{"compound": "NaBC", "space_group": "P6_3/mmc, #194", "method": "r²SCAN", "magnetization M [μB per atom]": 0.00}
{"compound": "Ca3SiO4I2", "space_group": "P-1, #2", "method": "HSE", "theoretical direct band gap [eV]": 4.77, "theoretical SOC-corrected band gap [eV]": 4.62}
{"compound": "Be3TeSe2", "space_group": "Cc, #9", "system": "(010) surface plane", "method": "r²SCAN+rVV10", "ionization potential (IP) [eV]": 5.91}
{"compound": "Zn3SnGeTe5", "space_group": "R3m", "method": "r²SCAN+rVV10", "cell volume per atom [Å^3/atom]": 29.1}
{"compound": "Sn(NH3)Br2", "space_group": "Cm, #8", "expt.": "Sn(NH3)Br2 (phase not stated): formation enthalpy -384 kJ/mol (single crystal)", "method": "rev-vdW-DF2", "ΔEf [eV atom⁻¹]": -0.57}
{"compound": "KLiMgSbP", "space_group": "P4/nmm, #129", "method": "rev-vdW-DF2", "magnetization M [μB per atom]": 0.00}
{"compound": "hafnium niobium nitride Hf6NbN8", "space_group": "Fm-3m, #225", "method": "r²SCAN", "magnetization M [μB per atom]": 0.00}
{"compound": "ruthenium silicide RuSi", "space_group": "P-6m2, #187", "expt.": "RuSi (cubic): density 8.246 g/cm³", "method": "r²SCAN", "ρ [g/cm3]": 7.61, "formation energy with respect to competing phases [meV per atom]": 142, "cohesion energy [eV atom⁻¹]": 6.00, "DOS(EF) [per eV per atom]": 0.47}